DFT results

am-InGaZnO$_4$, 12 non-hydroxyl O atoms (those within 4 Å of the defect) at interstitial H (charge -1; as a hydroxyl; nearest metals Ga at 2.5 Å, Ga at 2.5 Å, Ga at 2.8 Å, Ga at 2.9 Å and In at 3.0 Å)
functional: r²SCAN
remark: not checked against measurements; a learned potential made the glass; metals trap two of the electrons, and in HSE06 such forms are almost never as stable as charge +1; includes a lasting rearrangement of the glass; without the cell's charged background, about 0.2 eV higher per unit of positive charge
mean initial-state O 1s core-level shift (CLS) in binding energy vs. the same atoms without the defect: -0.20 eV